DFT results

RuIrO4 in I41md, neutral interstitial H atom (H(i)), 24-atom simulation cell, with respect to the elemental phases by vdW-DF2 (remark: doubtful: it includes the strain energy of another functional's geometry) -> formation enthalpy 0.60 eV
hcp Ba in P63/mmc, neutral He interstitial, 36-atom cell, from the pure elements by vdW-DF3-opt1 (remark: doubtful: it includes the strain energy of another functional's geometry) -> formation enthalpy 0.65 eV
Zr3Ge3N8 in Imm2, neutral Ge monovacancy (V(Ge)) (5-fold site), 28-atom simulation cell, with respect to the elemental phases by LDA (remark: doubtful: it includes the strain energy of another functional's geometry) -> formation enthalpy 3.24 eV
YScZnIn in F-43m, neutral antisite Y on the Zn sublattice (Y(Zn)), 32-atom simulation cell, with respect to the elemental phases by PBEsol -> formation enthalpy 1.19 eV
FeRh4ZnIn2 in P4/mmm, neutral Rh monovacancy (V(Rh)), 32-atom simulation cell, with respect to the elemental phases by r2SCAN -> formation enthalpy 1.29 eV
YGaGe in P3m1, neutral Y monovacancy (V(Y)), 24-atom simulation cell, with respect to the elemental phases by optB88-vdW (remark: doubtful: it includes the strain energy of another functional's geometry) -> formation enthalpy 2.74 eV
Pd2AuAgSn4 in P2/m, neutral Sn monovacancy (V(Sn)) (next to 2 Ag, 1 Au and 3 Pd), 32-atom simulation cell, with respect to the elemental phases by PET-MAD-S 1.6 (machine-learned potential) -> formation enthalpy 1.42 eV
CsNa2Bi in R-3m, neutral Cs monovacancy (V(Cs)), 32-atom simulation cell, with respect to the elemental phases by r2SCAN+D4 -> formation enthalpy 1.57 eV
V2W in Fd-3m, neutral antisite vanadium on the W sublattice, W-rich environment, 24 atoms per supercell by TPSS -> formation enthalpy 0.27 eV
Hf5TiC6 in P-3m1, neutral C vacancy (site 2 of 3), 36-atom cell, from the pure elements by HSE06 (remark: doubtful: it includes the strain energy of another functional's geometry) -> formation enthalpy 0.51 eV
La4Pt in I4/m, neutral interstitial H atom (H(i)), 25-atom simulation cell, with respect to the elemental phases by MACE-MPA-0 (machine-learned potential) -> formation enthalpy -0.88 eV
LaInAl in Pnma, neutral antisite In on the La sublattice (In(La)), 24-atom simulation cell, with respect to the elemental phases by PET-OMAD-S (machine-learned potential) -> formation enthalpy 1.53 eV
Mg6AuBi2 in P-62m, neutral antisite Bi on the Mg sublattice (Bi(Mg)) (10-fold site), 27-atom simulation cell, with respect to the elemental phases by LDA (remark: doubtful: it includes the strain energy of another functional's geometry) -> formation enthalpy 1.08 eV
Al8PAs5Sb2 in Cm, neutral Al monovacancy (V(Al)) (site 4 of 8), 32-atom simulation cell, with respect to the elemental phases by PBEsol (remark: doubtful) -> formation enthalpy 2.90 eV
Ta4NbCN4 in P3m1, neutral antisite Ta on the Nb sublattice (Ta(Nb)), 40-atom simulation cell, with respect to the elemental phases by PBEsol -> formation enthalpy -0.04 eV
Zr4IrGa in P4/mcc, neutral Ga vacancy, 24-atom cell, from the pure elements by HSE06 (remark: doubtful: it includes the strain energy of another functional's geometry) -> formation enthalpy 2.56 eV